First-principles data

Task: estimate the r2SCAN meta-GGA result for a Zn atom (neighbours O at 1.94, 1.97, 2.04, 2.18 and 2.26 Å; nearest metal Zn at 2.81 Å; 4.53 Å from the defect) at an O vacancy (charge +1; the missing O was bonded to 1 In, 1 Ga and 1 Zn; nearest metals Ga at 1.9 Å, In at 2.1 Å, Zn at 2.7 Å, Zn at 2.8 Å and Zn at 3.4 Å) in low-density amorphous InGaZnO4 (5.53 g/cm³) (remark: not checked against measurements; a learned potential made the glass; it may ionize in a larger cell; the isotropic part lacks core polarization; this form is never the stable one in HSE06).
Answer: isotropic part of the ⁶⁷Zn hyperfine interaction 25.9 MHz, ⁶⁷Zn hyperfine tensor eigenvalue closest to zero 24.7 MHz, zinc-67 principal hyperfine parameter A of intermediate magnitude 25.3 MHz and largest-magnitude ⁶⁷Zn A-tensor principal component 27.6 MHz

Task: estimate the r2SCAN meta-GGA result for a Ga atom (bonded to 5 O; 3.67 Å from the defect) at interstitial H (charge -1; as H on metal; nearest metals Zn at 1.8 Å, In at 2.0 Å, In at 2.1 Å, Zn at 3.2 Å and In at 3.3 Å) in amorphous In-Ga-Zn oxide (In:Ga:Zn = 10:1:1) (remark: such values missed their lab check; a learned potential made the glass; usually not the lowest form at this charge).
Answer: ⁷¹Ga quadrupole coupling constant (C_Q) 6.9 MHz and electric-field-gradient (EFG) asymmetry η 0.10

Task: estimate the r2SCAN meta-GGA result for interstitial O at the coincidence interface of B20 CoSi(001) with Ru(0001) (interfacial solute density of one atom per 0.96 nm², 5:15 surface cells in coincidence at 11.6°, ruthenium layer strained by 2.5% and -1.4%) (remark: not checked against measurements; an idealized interface, with no sites tried inside the Ru; may not be fully relaxed; the host has moments that may be an artifact; the interface was relaxed in a higher electronic state; the conductor would break within itself first).
Answer: free-surface segregation energy from an interstitial site in bulk CoSi (negative if bound) (solute on the Ru fracture surface) -4.20 eV

Task: estimate the r2SCAN+rVV10 result for 2-atom Zn cluster on the Ru(0001) surface (lowest total energy among the structures sampled, no cluster-surface reaction) (remark: this method missed its lab check; the program warned about an electronic state).
Answer: energy gain per atom on clustering of isolated adatoms (positive if clustering is favourable) 0.01 eV, reaction energy for cluster(N) → cluster(N−1) + isolated adatom, all adsorbed 0.02 eV, per-atom energy with the bulk metal as zero -0.39 eV and binding energy per atom relative to free atoms (positive = bound) 2.08 eV

Task: estimate the HSE06-D3//r2SCAN+rVV10 result for CO adsorbed on chlorinated monoclinic HfO2(-111), with 2.3 terminal Cl and 6.9 bridging Cl per nm² (coverage 0.76 per nm², intact) (remark: not checked against measurements).
Answer: binding energy to the surface (negative if bound) -0.19 eV

Task: estimate the HSE06+rVV10 on r2SCAN+rVV10 geometries result for one Nb atom on a substrate-free 1T-HfSe2 single layer with an isolated Se vacancy in the upper atomic plane of Se (remark: not checked against measurements; may not be converged).
Answer: penetration barrier from above, relative to the landing site 2.16 eV and Ea for penetration of the sheet from below, from the landing site 2.48 eV

Q: What does transition-state theory on r2SCAN+rVV10 give for MoF6 adsorbed on a full inhibitor layer of butylphosphonic acid (bound by BuPO3H2 + OH* → PC4H10O3* + H2O; 3.4 per nm²), less one molecule per cell, on a-SiO2 with a surface OH coverage of 4.1 per nm² (cell footprint 1.45 nm², gas pressure set to 10 Pa) (remark: not checked against measurements; one patch of a glass that a learned potential made; the slab has a lower form; with estimated vibrations)?
A: The log10 of the equilibrium fractional coverage by the intact molecule at 400 °C, ignoring reactions is -6.3.

Task: estimate the ωB97M-V//ωB97X-D3(BJ) result for the gas-phase dissociation CuCl(CO)⁺ → CuCl⁺ + CO (remark: not checked against measurements; unsure, as CCSD(T) disagrees).
Answer: 0 K dissociation energy 1.63 eV

Q: What does RPBE give for Ta substituting for Si at the (112)[1-10] symmetric tilt grain boundary in C11b MoSi2 (one solute atom per 0.82 nm²) (remark: not checked against measurements)?
A: The change in Griffith work of interfacial separation per solute atom (Rice-Wang, negative if embrittling), solute kept at the site where cleavage finds it is 0.67 eV.

Task: estimate the r2SCAN+rVV10 result for the reaction FC6H4NH2 → C6H5FN* + H* (by N-H scission) on bare Cu(111) (0.88 nm² cell).
Answer: dTS(N–H) of the bond cleaved in the reaction 1.64 angstrom, minimum possible magnitude of the transition state's imaginary frequency 1048 cm⁻¹ and ΔZPE‡ relative to the separated reactants -0.26 eV

Q: What does transition-state theory on RPBE-D3(0) on r2SCAN+rVV10 geometries give for one Cl atom on free-standing graphene with a six-atom hole (one ring) whose 6 rim atoms each carry one H (remark: not checked against measurements; rough, by a factor of ten or more; no tunnelling)?
A: The log10 of the jump frequency in s⁻¹ from the landing site over the through-membrane barrier at 25 °C is -14.9 and the log10 of the jump frequency in s⁻¹ from the landing site over the through-membrane barrier at 400 °C is 0.0.

Task: estimate the r2SCAN+rVV10 result for a Cl atom (bonded to 3 W of the surface) of reacted HfCp2Cl2 (split into C10H9ClHf (on W), H (on W) and Cl (on W)) on pristine W(110) (θ = 0.88 nm⁻²) (remark: other products may be lower).
Answer: shortest adsorbate–surface Cl–W distance 2.52 angstrom, d_max(Cl–W) to the surface 2.62 angstrom and height relative to the topmost heavy atom of the surface before adsorption 1.9 angstrom

Task: estimate the transition-state theory on rev-vdW-DF2//r2SCAN+rVV10 result for the reaction NMe3 → C3H9N* (in which the surface's N-Si bond parts; NMe3 = trimethylamine) on NH2/NH-terminated amorphous Si3N4 (4.3 NH2/nm², 4.3 NH/nm²) (cell footprint 1.16 nm², gas pressure set to 10 Pa) (remark: this method missed its lab check on sticking probabilities; its edge-sharing tetrahedra may be unusually reactive; one patch of a glass that a learned potential made; the slab has a lower form).
Answer: Arrhenius activation energy Ea with the adsorbed state as initial state, T = 250 °C 1.29 eV, log10[k(250 °C)/s⁻¹] for the adsorbed precursor state reacting -1.2 and log10 of the forward turnover frequency in s⁻¹ at 250 °C, neglecting the reverse reaction -8.6

Q: What does ωB97M-V//ωB97X-D3(BJ) give for the dissociation of an isolated MnO2Cl molecule into MnOCl and O⁻ upon capture of a free electron (remark: not checked against measurements; unsure, as CCSD(T) disagrees; a ground state's spin is unsure; spin-contaminated)?
A: The thermochemical threshold at 0 K is 1.64 eV.

Q: What does rev-vdW-DF2//r2SCAN+rVV10 give for the ligand transfer F* + HCl → Cl* + HF, which hands Cl to a top Li atom (originally bonded to 5 F) on LiF(100) (1.18 nm² cell) (remark: not checked against measurements)?
A: The binding energy of the reactant on the surface before reaction (negative if bound) is -0.28 eV, the E_rxn, isolated reactants to isolated products is 0.37 eV, the final-state energy before desorption, relative to the separated reactants is 0.00 eV and the product desorption energy is 0.37 eV.

Q: What does HSE06 on r2SCAN geometries give for Tl-doped Si (Fd-3m, 7.7×10²⁰ cm⁻³, 1.56 at.% substitutional Tl) (periodic neutral impurities, r2SCAN lattice of the undoped host, spin-orbit coupling neglected) (remark: not checked against measurements)?
A: The free-hole count per dopant is 1 and the calculated intrinsic band gap of the host material is 1.142 eV.